Simulation summary

monoclinic zirconium(IV) oxide (space group No. 14), chlorine at the oxygen position paired with magnesium at the zirconium position, charge -2, spin 1/2, on the O site with 3 Zr at a mean 2.09 Å, about C1 symmetry, nucleus: Zr with 7 O at 2.03 to 2.28 Å, 3.98 Å from the atom with the most spin
functional: r²SCAN on HSE06 geometries
remark: not checked against measurements
⁹¹Zr nuclear quadrupole coupling constant (NQCC): -27.7 MHz